{"compound": "Br6 Ge1 Mn2", "space_group": "C2/m, #12", "method": "rMS-RPBEl", "calculated bandgap energy [eV]": 2.45}
{"compound": "Cu3 Ni3 Ti2", "space_group": "R32, #155", "method": "PBEsol", "calculated bandgap energy [eV]": 0.00}
{"compound": "Cu2 Y3 Zn4", "system": "thin (001)-oriented layer, around 8 Å in thickness, indices relative to the ordered structure's axes, outermost Y exchanged for Sc", "method": "vdW-DF-cx", "calculated bandgap energy [eV]": 0.00}
{"compound": "Co1 Ga2(001) surface", "space_group": "Cmcm, #63", "system": "17.2 Å slab", "method": "HISS", "calculated bandgap energy [eV]": 0.00}
{"compound": "O4 Ti1 V1", "space_group": "P2_1/m, #11", "method": "r2SCAN", "calculated bandgap energy [eV]": 0.74}
{"compound": "Ca2 Ru1 Zn6(0001) surface", "space_group": "P-3m1, #164", "system": "17.4 Å slab", "method": "HSE06", "calculated bandgap energy [eV]": 0.00}
{"compound": "B2 C1 Rh2 Y1", "system": "thin (100)-oriented layer, thickness ≈ 8 Å", "method": "HSE06", "calculated bandgap energy [eV]": 0.00}
{"compound": "Br2 Pt1 Se2", "space_group": "C2/m, #12", "system": "2D slab, 3-layer slab", "method": "GW (G0W0 from r²SCAN)", "calculated bandgap energy [eV]": 1.67}
{"compound": "Fe2 Mg1 Sc3(110) surface", "space_group": "P4/mmm, #123", "system": "4.4 Å slab", "method": "r2SCAN", "calculated bandgap energy [eV]": 0.00}
{"compound": "In4Al4AsP5Sb2", "space_group": "P1", "method": "PBEsol", "calculated bandgap energy [eV]": 0.27}
{"compound": "YCuS2", "space_group": "P3m1", "system": "(11-20) surface, 7.7 Å film", "method": "GW (G0W0 from PBE)", "calculated bandgap energy [eV]": 2.98}
{"compound": "As1 Nb1 Se5", "space_group": "P2_1/m, #11", "system": "2D slab, 2-layer slab", "method": "rVV10", "calculated bandgap energy [eV]": 0.00}